DFT results

Calculations on a single gas-phase pair of neutral Cu and Ir atoms (lowest electronic state found, relative to the separate atoms) with scalar-relativistic CCSD(T) (remark: not checked against measurements; lacks spin-orbit coupling, which matters here) yield an interatomic potential at 1.6 Å of 7.576 eV, an interatomic potential at 1.8 Å of 1.373 eV, an interatomic potential at 2 Å of -1.158 eV and an interatomic potential at 2.2 Å of -1.979 eV.

With scalar-relativistic PBE0, we obtain for a single gas-phase pair of neutral F and La atoms (lowest electronic state found, relative to the separate atoms) (remark: not checked against measurements; the basis may hold a barely bound electron too tightly) an interatomic potential at 0.35 Å of 2540.9 eV.

Calculations on a single gas-phase pair of neutral Ge and Pt atoms (lowest electronic state found, relative to the separate atoms) with scalar-relativistic LDA (remark: not checked against measurements; lacks spin-orbit coupling, which matters here) yield an interatomic potential at 1 Å of 190.7 eV, an interatomic potential at 1.1 Å of 117.9 eV, an interatomic potential at 1.2 Å of 71.19 eV, an interatomic potential at 1.3 Å of 41.65 eV, an interatomic potential at 1.4 Å of 23.00 eV and an interatomic potential at 1.5 Å of 11.19 eV.

With scalar-relativistic LDA, we obtain for a single gas-phase pair of neutral As and Pd atoms (lowest electronic state found, relative to the separate atoms) (remark: not checked against measurements) an interatomic potential at 0.7 Å of 699.9 eV, an interatomic potential at 0.8 Å of 429.7 eV, an interatomic potential at 0.9 Å of 268.7 eV, an interatomic potential at 1 Å of 166.5 eV, an interatomic potential at 1.1 Å of 101.3 eV and an interatomic potential at 1.2 Å of 61.24 eV.

Calculations on a single gas-phase pair of neutral As and Au atoms (lowest electronic state found, relative to the separate atoms) with scalar-relativistic Hartree-Fock (remark: not checked against measurements) yield an interatomic potential at 0.35 Å of 8963.9 eV, an interatomic potential at 0.4 Å of 6160.5 eV, an interatomic potential at 0.45 Å of 4353.4 eV, an interatomic potential at 0.5 Å of 3110.8 eV, an interatomic potential at 0.6 Å of 1632.2 eV and an interatomic potential at 0.7 Å of 921.3 eV.

Calculations on an isolated pair of neutral B and Nb atoms (lowest electronic state found, relative to the separate atoms) with scalar-relativistic MP2 (remark: not checked against measurements) yield an interatomic potential at 0.9 Å of 56.87 eV, an interatomic potential at 1 Å of 33.75 eV, an interatomic potential at 1.1 Å of 19.39 eV, an interatomic potential at 1.2 Å of 10.50 eV, an interatomic potential at 1.3 Å of 4.535 eV and an interatomic potential at 1.4 Å of 0.858 eV.

Calculations on an isolated pair of neutral Os and Au atoms (lowest electronic state found, relative to the separate atoms) with scalar-relativistic ωB97M-V (remark: not checked against measurements; lacks spin-orbit coupling, which matters here) yield an interatomic potential at 1.2 Å of 126.1 eV, an interatomic potential at 1.3 Å of 79.92 eV, an interatomic potential at 1.4 Å of 50.99 eV, an interatomic potential at 1.5 Å of 32.60 eV, an interatomic potential at 1.6 Å of 20.56 eV and an interatomic potential at 1.8 Å of 7.507 eV.

With scalar-relativistic PBE0, we obtain for a single gas-phase pair of neutral Zr and Tc atoms (lowest electronic state found, relative to the separate atoms) (remark: not checked against measurements) an interatomic potential at 0.7 Å of 838.7 eV, an interatomic potential at 0.8 Å of 507.5 eV, an interatomic potential at 0.9 Å of 302.1 eV, an interatomic potential at 1 Å of 178.6 eV, an interatomic potential at 1.1 Å of 105.2 eV and an interatomic potential at 1.2 Å of 60.98 eV.

Calculations on a single gas-phase pair of neutral Hf and Pb atoms (lowest electronic state found, relative to the separate atoms) with scalar-relativistic ωB97M-V (remark: not checked against measurements; lacks spin-orbit coupling, which matters here) yield an interatomic potential at 2 Å of 3.812 eV, an interatomic potential at 2.2 Å of 0.365 eV and an interatomic potential at 2.4 Å of -0.964 eV.

With scalar-relativistic LDA, we obtain for a single gas-phase pair of neutral Cu and Bi atoms (lowest electronic state found, relative to the separate atoms) (remark: not checked against measurements; lacks spin-orbit coupling, which matters here) an interatomic potential at 1.8 Å of 1.961 eV, an interatomic potential at 2 Å of -1.320 eV and an interatomic potential at 2.2 Å of -2.497 eV.

Calculations on a single gas-phase pair of neutral Nb and In atoms (lowest electronic state found, relative to the separate atoms) with scalar-relativistic r2SCAN (remark: not checked against measurements) yield an interatomic potential at 0.8 Å of 583.0 eV, an interatomic potential at 0.9 Å of 355.9 eV, an interatomic potential at 1 Å of 226.4 eV, an interatomic potential at 1.1 Å of 148.8 eV, an interatomic potential at 1.2 Å of 99.84 eV and an interatomic potential at 1.3 Å of 67.43 eV.

Calculations on a single gas-phase pair of neutral H and Si atoms (lowest electronic state found, relative to the separate atoms) with scalar-relativistic r2SCAN (remark: not checked against measurements) yield an interatomic potential at 0.6 Å of 34.90 eV, an interatomic potential at 0.7 Å of 20.71 eV, an interatomic potential at 0.8 Å of 11.53 eV, an interatomic potential at 0.9 Å of 5.651 eV, an interatomic potential at 1 Å of 1.925 eV and an interatomic potential at 1.1 Å of -0.393 eV.

With scalar-relativistic PBE0, we obtain for a single gas-phase pair of neutral Si and Br atoms (lowest electronic state found, relative to the separate atoms) (remark: not checked against measurements) an interatomic potential at 1.1 Å of 61.86 eV, an interatomic potential at 1.2 Å of 40.58 eV, an interatomic potential at 1.3 Å of 25.59 eV, an interatomic potential at 1.4 Å of 15.22 eV, an interatomic potential at 1.5 Å of 8.185 eV and an interatomic potential at 1.6 Å of 3.500 eV.

With scalar-relativistic r2SCAN, we obtain for an isolated pair of neutral Co and Ge atoms (lowest electronic state found, relative to the separate atoms) (remark: not checked against measurements) an interatomic potential at 0.25 Å of 9007.9 eV, an interatomic potential at 0.3 Å of 5869.8 eV, an interatomic potential at 0.35 Å of 4010.1 eV, an interatomic potential at 0.4 Å of 2697.2 eV, an interatomic potential at 0.45 Å of 1865.8 eV and an interatomic potential at 0.5 Å of 1332.9 eV.

With scalar-relativistic Hartree-Fock, we obtain for a single gas-phase pair of neutral Fe and Sr atoms (lowest electronic state found, relative to the separate atoms) (remark: not checked against measurements) an interatomic potential at 1.2 Å of 49.47 eV, an interatomic potential at 1.3 Å of 33.83 eV, an interatomic potential at 1.4 Å of 23.99 eV, an interatomic potential at 1.5 Å of 17.71 eV, an interatomic potential at 1.6 Å of 13.29 eV and an interatomic potential at 1.8 Å of 7.938 eV.

Calculations on an isolated pair of neutral B and Ar atoms (lowest electronic state found, relative to the separate atoms) with scalar-relativistic MP2 (remark: not checked against measurements) yield an interatomic potential at 0.3 Å of 965.9 eV, an interatomic potential at 0.35 Å of 672.4 eV, an interatomic potential at 0.4 Å of 483.1 eV, an interatomic potential at 0.45 Å of 358.5 eV, an interatomic potential at 0.5 Å of 274.7 eV and an interatomic potential at 0.6 Å of 173.7 eV.

With scalar-relativistic r2SCAN, we obtain for a single gas-phase pair of neutral Al and Kr atoms (lowest electronic state found, relative to the separate atoms) (remark: not checked against measurements) an interatomic potential at 1.8 Å of 5.596 eV, an interatomic potential at 2 Å of 2.846 eV, an interatomic potential at 2.2 Å of 1.482 eV, an interatomic potential at 2.4 Å of 0.779 eV, an interatomic potential at 2.6 Å of 0.405 eV and an interatomic potential at 2.8 Å of 0.201 eV.

Calculations on a single gas-phase pair of neutral Mo and Pb atoms (lowest electronic state found, relative to the separate atoms) with scalar-relativistic ωB97M-V (remark: not checked against measurements) yield an interatomic potential at 0.4 Å of 7850.8 eV, an interatomic potential at 0.45 Å of 5485.6 eV, an interatomic potential at 0.5 Å of 3935.1 eV, an interatomic potential at 0.6 Å of 2176.7 eV, an interatomic potential at 0.7 Å of 1271.4 eV and an interatomic potential at 0.8 Å of 756.3 eV.

With scalar-relativistic PBE0, we obtain for a single gas-phase pair of neutral Sc and Au atoms (lowest electronic state found, relative to the separate atoms) (remark: not checked against measurements) an interatomic potential at 0.7 Å of 706.5 eV, an interatomic potential at 0.8 Å of 413.1 eV, an interatomic potential at 0.9 Å of 249.5 eV, an interatomic potential at 1 Å of 154.9 eV, an interatomic potential at 1.1 Å of 97.65 eV and an interatomic potential at 1.2 Å of 62.03 eV.

With scalar-relativistic PBE0, we obtain for a single gas-phase pair of neutral Zr and Mo atoms (lowest electronic state found, relative to the separate atoms) (remark: not checked against measurements) an interatomic potential at 0.3 Å of 10157.3 eV, an interatomic potential at 0.35 Å of 6860.0 eV, an interatomic potential at 0.4 Å of 4887.5 eV, an interatomic potential at 0.45 Å of 3443.7 eV, an interatomic potential at 0.5 Å of 2464.9 eV and an interatomic potential at 0.6 Å of 1371.6 eV.

With scalar-relativistic LDA, we obtain for a single gas-phase pair of neutral Ne and Ag atoms (lowest electronic state found, relative to the separate atoms) (remark: not checked against measurements) an interatomic potential at 0.2 Å of 8708.0 eV, an interatomic potential at 0.25 Å of 5355.0 eV, an interatomic potential at 0.3 Å of 3497.8 eV, an interatomic potential at 0.35 Å of 2414.7 eV, an interatomic potential at 0.4 Å of 1736.8 eV and an interatomic potential at 0.45 Å of 1265.8 eV.

Calculations on a single gas-phase pair of neutral N and Pb atoms (lowest electronic state found, relative to the separate atoms) with scalar-relativistic r2SCAN (remark: not checked against measurements) yield an interatomic potential at 0.2 Å of 9045.6 eV, an interatomic potential at 0.25 Å of 5634.7 eV, an interatomic potential at 0.3 Å of 3669.7 eV, an interatomic potential at 0.35 Å of 2478.7 eV, an interatomic potential at 0.4 Å of 1739.4 eV and an interatomic potential at 0.45 Å of 1257.3 eV.

With scalar-relativistic ωB97M-V, we obtain for an isolated pair of neutral Na and V atoms (lowest electronic state found, relative to the separate atoms) (remark: not checked against measurements) an interatomic potential at 0.45 Å of 765.3 eV, an interatomic potential at 0.5 Å of 553.3 eV, an interatomic potential at 0.6 Å of 310.2 eV, an interatomic potential at 0.7 Å of 190.5 eV, an interatomic potential at 0.8 Å of 126.0 eV and an interatomic potential at 0.9 Å of 86.14 eV.

Calculations on a single gas-phase pair of neutral Cu and Ru atoms (lowest electronic state found, relative to the separate atoms) with scalar-relativistic PBE0 (remark: not checked against measurements) yield an interatomic potential at 0.7 Å of 567.2 eV, an interatomic potential at 0.8 Å of 327.3 eV, an interatomic potential at 0.9 Å of 197.4 eV, an interatomic potential at 1 Å of 121.7 eV, an interatomic potential at 1.1 Å of 75.48 eV and an interatomic potential at 1.2 Å of 46.81 eV.

Calculations on a single gas-phase pair of neutral He and Rh atoms (lowest electronic state found, relative to the separate atoms) with scalar-relativistic r2SCAN (remark: not checked against measurements) yield an interatomic potential at 1.3 Å of 3.013 eV, an interatomic potential at 1.4 Å of 1.809 eV, an interatomic potential at 1.5 Å of 1.140 eV, an interatomic potential at 1.6 Å of 0.784 eV, an interatomic potential at 1.8 Å of 0.515 eV and an interatomic potential at 2 Å of 0.307 eV.

With scalar-relativistic ωB97M-V, we obtain for a single gas-phase pair of neutral Na and W atoms (lowest electronic state found, relative to the separate atoms) (remark: not checked against measurements; lacks spin-orbit coupling, which matters here) an interatomic potential at 1.5 Å of 12.81 eV, an interatomic potential at 1.6 Å of 8.847 eV, an interatomic potential at 1.8 Å of 3.951 eV, an interatomic potential at 2 Å of 1.419 eV, an interatomic potential at 2.2 Å of 0.032 eV and an interatomic potential at 2.4 Å of -0.715 eV.

Calculations on an isolated pair of neutral Na and Tl atoms (lowest electronic state found, relative to the separate atoms) with scalar-relativistic PBE0 (remark: not checked against measurements; lacks spin-orbit coupling, which matters here) yield an interatomic potential at 2.6 Å of -0.208 eV and an interatomic potential at 2.8 Å of -0.526 eV.

Calculations on a single gas-phase pair of neutral Ge and Sb atoms (lowest electronic state found, relative to the separate atoms) with scalar-relativistic Hartree-Fock (remark: not checked against measurements) yield an interatomic potential at 1.3 Å of 49.39 eV, an interatomic potential at 1.4 Å of 32.72 eV, an interatomic potential at 1.5 Å of 21.58 eV, an interatomic potential at 1.6 Å of 14.02 eV, an interatomic potential at 1.8 Å of 5.388 eV and an interatomic potential at 2 Å of 1.621 eV.

With scalar-relativistic Hartree-Fock, we obtain for a single gas-phase pair of neutral Se and Rh atoms (lowest electronic state found, relative to the separate atoms) (remark: not checked against measurements) an interatomic potential at 0.3 Å of 9471.1 eV, an interatomic potential at 0.35 Å of 6325.3 eV, an interatomic potential at 0.4 Å of 4439.8 eV, an interatomic potential at 0.45 Å of 3202.0 eV, an interatomic potential at 0.5 Å of 2275.7 eV and an interatomic potential at 0.6 Å of 1225.0 eV.

Calculations on a single gas-phase pair of neutral Se and Cs atoms (lowest electronic state found, relative to the separate atoms) with scalar-relativistic CCSD(T) (remark: not checked against measurements) yield an interatomic potential at 1.3 Å of 74.41 eV, an interatomic potential at 1.4 Å of 51.05 eV, an interatomic potential at 1.5 Å of 34.91 eV, an interatomic potential at 1.6 Å of 23.84 eV, an interatomic potential at 1.8 Å of 10.90 eV and an interatomic potential at 2 Å of 4.303 eV.

Calculations on a single gas-phase pair of neutral Y and Pt atoms (lowest electronic state found, relative to the separate atoms) with scalar-relativistic LDA (remark: not checked against measurements) yield an interatomic potential at 0.8 Å of 644.9 eV, an interatomic potential at 0.9 Å of 386.6 eV and an interatomic potential at 1 Å of 233.7 eV.

With scalar-relativistic CCSD(T), we obtain for a single gas-phase pair of neutral K and Bi atoms (lowest electronic state found, relative to the separate atoms) (remark: not checked against measurements; lacks spin-orbit coupling, which matters here) an interatomic potential at 3 Å of -0.758 eV.